Q: What does mBEEF give for RbAlIn2Cl6 (R3)?
A: The theoretical min. direct gap is 3.954 eV.

Q: What does DD-RSH-CAM give for AuTaO3 (R-3c)?
A: The theoretical min. direct gap is 3.143 eV.